First-principles data

α-cristobalite SiO2(101) with 4.9 single silanols per nm², band of the bend of OH bonded to Hf and Si (mixed with the O-C stretch of CH3 bonded to O; one mode per cell) at the reacting site after the step O-Hf(OMe)3* + H2S → O-Hf(OMe)2(SH)* + MeOH (earlier: Hf(OMe)4 monomer binds at O-H and loses OMe as MeOH), 1.6 nm² cell by r2SCAN+rVV10 (remark: such values missed their lab check in r2SCAN+rVV10; the product may have lower forms) → harmonic frequency 1114 1/cm